Simulation summary

| Formula | Space group | System | Functional | Remark | Result |
|---|---|---|---|---|---|
| GaIn6Se3Te4 | Cm | - | optB88-vdW | - | electronic DOS in a window of about ±0.4 eV centered on the Fermi energy 0.399 states/eV per atom |
| RhSn2 | I4/mcm | As replacing Sn (As_Sn), 6.25% As doping | hybrid DFT (HSE06) | - | electronic DOS in a window of about ±0.4 eV centered on the Fermi energy 0.316 states/eV per atom |
| cubic Laves phase Co2Nb | - | Pb replacing Nb (Pb_Nb), sublattice concentration 1/8 | DFT (r2SCAN) | - | electronic DOS in a window of about ±0.4 eV centered on the Fermi energy 1.379 states/eV per atom |
| Cu5Pt3 | Cmmm | - | r2SCAN+rVV10+SOC | - | electronic DOS in a window of about ±0.4 eV centered on the Fermi energy 0.655 states/eV per atom |
| Y8GeAs4S3 | R-3m | - | HISS | - | electronic DOS in a window of about ±0.4 eV centered on the Fermi energy 0.190 states/eV per atom |
| BiSbSc2 | R-3m | - | BEEF-vdW | - | electronic DOS in a window of about ±0.4 eV centered on the Fermi energy 0.222 states/eV per atom |
| Pt2AgSe4 | I41/amd | Sb substituting for Pt, 1 in 8 | DFT (r2SCAN) | - | electronic DOS in a window of about ±0.4 eV centered on the Fermi energy 0.461 states/eV per atom |
| Zr2VAl3 | R-3m | neutral V vacancy, 24-atom cell | HSEsol | - | electronic DOS in a window of about ±0.4 eV centered on the Fermi energy 0.587 states/eV per atom |
| B2FeNb2 | P4/mbm | - | hybrid DFT (HSE06) | - | electronic DOS in a window of about ±0.4 eV centered on the Fermi energy 0.240 states/eV per atom; near-E_F spin polarization -8.44 %; maximum local spin moment 2.871 μB |
| Nb2Pd9Zn | P4/mmm | - | DFT (r2SCAN) | doubtful: the average over energy may be far from the value at the Fermi level itself, and can even change the other way | electronic DOS in a window of about ±0.4 eV centered on the Fermi energy 0.538 states/eV per atom |
| In3Te4 | R-3m | - | HISS | - | electronic DOS in a window of about ±0.4 eV centered on the Fermi energy 0.185 states/eV per atom |
| Ga3In3S8 | Imm2 | neutral Ga monovacancy (V_Ga) (6-fold site), periodic cell with 28 atoms | hybrid DFT (HSE06) | - | electronic DOS in a window of about ±0.4 eV centered on the Fermi energy 0.080 states/eV per atom |